Crystal  Space group  Method  p-type Fermi surface complexity factor calculated with the HSE06 hybrid functional  Smallest principal hole effective mass (HSE06) [m_0]  Maximum effective mass of holes over all directions with the HSE06 hybrid functional [m_0]  Assured Nv*K* for holes (HSE06)  Assured hole density-of-states effective mass (HSE06) [m_0]
RaH2  Fm-3m  HSE06  0.9  0.56  0.56  0.9  0.54